Simulation summary

BaSrSb₂O₄Cl₂ (Amm2) by MACE-MPA-0 (machine-learned potential) -> formation energy from the elements -2.25 eV per atom
Mg2BN2Br (C2/c) by TASK -> theoretical band gap 5.55 eV
Mo5PtAl2 (P-4m2) by DFT-PBEsol -> C33 401.0 GPa, C44 70.36 GPa, ν_VRH 0.322, speed of sound (longitudinal, polycrystalline) 5.945 km/s, speed of sound (shear waves, polycrystal) 3.046 km/s, Debye temperature ΘD from the average sound velocity 411.8 K
InGa5Sb6 (P3m1) by r2SCAN+D3(BJ) (remark: doubtful: the gap is so narrow that the bands may be crossed or inverted) -> theoretical band gap 0.13 eV